La$_{2}$BiO$_{2}$ (I4/mmm) was studied in r2SCAN, where its density of states within about 0.2 eV of the Fermi level equals 0.153 states/eV per atom.

Within PET-OMat-S (machine-learned potential), Zr$_{3}$Al$_{3}$C$_{5}$ (P6$_{3}$/mmc) (at 4.5 GPa) is found to have a volume of 12 Å³/atom.

A 2D sheet of PbI$_{2}$ was studied in PBEsol, where its electron affinity equals 3.9 eV.

Sc2GaAlN4 (P3m1) (+0.8% biaxial strain in the (0001) plane) was studied in PBEsol, where its strain normal to the (0001) plane equals -0.901 %.

Within PBEsol, GaAlO3 (R3) is found to have an electron effective mass of 0.33 m_e.

ZrTi$_{3}$Si$_{4}$ (Pmmm) was studied in TPSS, where its density of states within about 0.2 eV of the Fermi level equals 0.553 states/eV per atom.

In experiments on Sc (P63/mmc), the bulk modulus is 56.7 GPa (298 K). Within PBE, β-Sc is found to have a bulk modulus of 54 GPa.

Ga$_{2}$ScInO$_{6}$ (R3) (under biaxial strain of -3% in the (0001) plane) was studied in PBEsol, where its volume equals 11 Å³/atom.